Simulation summary

| Compound | Case | Theory | Remark | Activation barrier from the separately adsorbed reactants [eV] |
|---|---|---|---|---|
| CH3C(O)CHC(O)CH3(a) + O(a) → CH$_3$C(O)CHC(CH$_2$)O(a) + OH(a) on the Mo(111) slab | acac: acetylacetonate | optB88-vdW//rev-vdW-DF2 | the same calculation in rev-vdW-DF2 missed its lab check | 0.84 |
| reaction CH$_3$CH$_2$C(O)CHCHCHCH* + O* → CH$_3$CH$_2$C(O)CHCHCHC* + OH* on the Ru(0001) surface | - | rev-vdW-DF2 | this method missed its lab check | 1.49 |